First-principles data

migration of Ta atoms along the symmetric Σ7 [1̄11] tilt grain boundary on the (321) plane in fcc Rh by GGA-PBEsol (remark: the same calculation in r2SCAN missed its lab check) => E_m of the Ta–vacancy complex on Rh sites, ∥ [1̄11] 0.98 eV, E_m of the Ta–vacancy complex on Rh sites, ∥ [14̄5] 1.18 eV